With HSE06 hybrid DFT, we obtain for In2PAs (P3m1) a theoretical band gap of 0.9 eV.
With EAM (force field), we obtain for TiTaW2 (Cmm2) (remark: without LO-TO splitting) a highest zone-center phonon frequency of 254 cm⁻¹.